Computed values

Compound & Symmetry & Case & Functional & Remark & Specific surface energy [J m⁻²] \\
\hline
Ag₁₆BiTa₁₅O₄₈ & #148 & (101̄4) facet & r²SCAN & may be polar & 1.1 \\
silver aluminum ditelluride & #122 & (211) facet & r2SCAN+rVV10 & - & 0.5 \\